DFT results

sphalerite (zinc(II) sulfide), N_S defect by DD-RSH-CAM (remark: not converged with the cell's size; a lower state may be missing; this method missed its lab check on levels) → zero phonon line (electron capture at charge 0) 3.30 eV, relaxation energy (electron capture at charge 0) 0.81 eV, mean phonon energy (electron capture at charge 0) 33 meV, lower bound on the Huang Rhys factor (electron capture at charge 0) 24.5, classical barrier to nonradiative capture (electron capture at charge 0) 1.92 eV, emission peak if radiative (electron capture at charge 0) 2.49 eV
Zn4SeS3 (P-43m, No. 215), Ru_Zn defect, alloy with ordered site occupancies by DD-RSH-CAM → zero phonon line (hole capture at charge -1) 2.60 eV, relaxation energy (hole capture at charge -1) 0.23 eV, mean phonon energy (hole capture at charge -1) 29 meV, lower bound on the Huang Rhys factor (hole capture at charge -1) 8.0, classical barrier to nonradiative capture (hole capture at charge -1) 5.99 eV, emission peak if radiative (hole capture at charge -1) 2.37 eV
Ge4SeS3 (P-1), Bi on Se's site, an ordered alloy by DD-RSH-CAM (remark: a charge may not be stable; this method missed its lab check on levels) → zero phonon line (electron capture at charge 0) 1.01 eV, relaxation energy (electron capture at charge 0) 0.25 eV, mean phonon energy (electron capture at charge 0) 18 meV, lower bound on the Huang Rhys factor (electron capture at charge 0) 14.2, classical barrier to nonradiative capture (electron capture at charge 0) 0.56 eV, emission peak if radiative (electron capture at charge 0) 0.76 eV
cubic scandium(III) oxide, Re_Sc defect, 8a site, CN = 6 (O), d_avg = 2.12 Å by HSE06 hybrid DFT → zero phonon line (electron capture at charge +2) 3.43 eV, relaxation energy (electron capture at charge +2) 1.01 eV, mean phonon energy (electron capture at charge +2) 85 meV, lower bound on the Huang Rhys factor (electron capture at charge +2) 11.9, classical barrier to nonradiative capture (electron capture at charge +2) 1.46 eV, emission peak if radiative (electron capture at charge +2) 2.43 eV
luzonite-type Ga3AlAs4, C_Ga defect, alloy with ordered site occupancies by DD-RSH-CAM (remark: this method missed its lab check on levels) → zero phonon line (hole capture at charge 0) 1.19 eV, relaxation energy (hole capture at charge 0) 0.16 eV, mean phonon energy (hole capture at charge 0) 30 meV, lower bound on the Huang Rhys factor (hole capture at charge 0) 5.3, classical barrier to nonradiative capture (hole capture at charge 0) 1.62 eV, emission peak if radiative (hole capture at charge 0) 1.02 eV
Al2SbAs (P-4m2), O on Sb's site, an ordered alloy by r²SCAN+rVV10 with HSE06 band edges (remark: this method missed its lab check on levels) → zero phonon line (electron capture at charge +1) 0.68 eV, relaxation energy (electron capture at charge +1) 0.55 eV, mean phonon energy (electron capture at charge +1) 16 meV, lower bound on the Huang Rhys factor (electron capture at charge +1) 33.8, classical barrier to nonradiative capture (electron capture at charge +1) 0.01 eV
hafnium zirconate (P-1, No. 2), Mn_Zr defect, alloy with ordered site occupancies by r²SCAN with HSE06 band edges (remark: this method missed its lab check on levels) → zero phonon line (hole capture at charge -2) 3.01 eV, relaxation energy (hole capture at charge -2) 1.11 eV, mean phonon energy (hole capture at charge -2) 56 meV, lower bound on the Huang Rhys factor (hole capture at charge -2) 19.8, classical barrier to nonradiative capture (hole capture at charge -2) 0.82 eV, emission width at 300 K (hole capture at charge -2) 0.66 eV
Si2CN4 (Aea2), Cu on Si's site by DD-RSH-CAM (remark: this method missed its lab check on levels) → zero phonon line (electron capture at charge -1) 4.75 eV, relaxation energy (electron capture at charge -1) 1.14 eV, mean phonon energy (electron capture at charge -1) 102 meV, classical barrier to nonradiative capture (electron capture at charge -1) 2.85 eV, emission peak if radiative (electron capture at charge -1) 3.61 eV, emission width at 300 K (electron capture at charge -1) 0.82 eV
ferroelectric LiTaO3 (R3c), Au on Ta's site by HSE06 hybrid DFT (remark: a charge may not be stable) → zero phonon line (electron capture at charge -1) 2.76 eV, relaxation energy (electron capture at charge -1) 1.24 eV, mean phonon energy (electron capture at charge -1) 79 meV, lower bound on the Huang Rhys factor (electron capture at charge -1) 15.8, classical barrier to nonradiative capture (electron capture at charge -1) 0.47 eV, emission peak if radiative (electron capture at charge -1) 1.52 eV
Al7BN8 (Cm, No. 8), Na_Al defect, ordered compound, not a random alloy, Wyckoff site 4b, 4 × N at d_avg = 1.90 Å by r²SCAN with HSE06 band edges + a polaron self-interaction correction (remark: a lower state may be missing) → zero phonon line (electron capture at charge -1) 2.78 eV, relaxation energy (electron capture at charge -1) 0.71 eV, mean phonon energy (electron capture at charge -1) 83 meV, lower bound on the Huang Rhys factor (electron capture at charge -1) 8.5, classical barrier to nonradiative capture (electron capture at charge -1) 1.51 eV, emission width at 300 K (electron capture at charge -1) 0.60 eV
magnesium cadmium telluride (Mg3CdTe4) (P-43m, No. 215), Nb_Cd defect, alloy with ordered site occupancies by DD-RSH-CAM → zero phonon line (hole capture at charge 0) 2.09 eV, relaxation energy (hole capture at charge 0) 0.32 eV, mean phonon energy (hole capture at charge 0) 24 meV, lower bound on the Huang Rhys factor (hole capture at charge 0) 13.3, classical barrier to nonradiative capture (hole capture at charge 0) 2.43 eV, emission peak if radiative (hole capture at charge 0) 1.77 eV
zinc-blende CdTe (F-43m), Cr on Cd's site by HSE06 hybrid DFT (remark: this method missed its lab check on levels) → zero phonon line (hole capture at charge -1) 1.29 eV, relaxation energy (hole capture at charge -1) 0.15 eV, mean phonon energy (hole capture at charge -1) 17 meV, lower bound on the Huang Rhys factor (hole capture at charge -1) 9.3, classical barrier to nonradiative capture (hole capture at charge -1) 2.08 eV, emission peak if radiative (hole capture at charge -1) 1.13 eV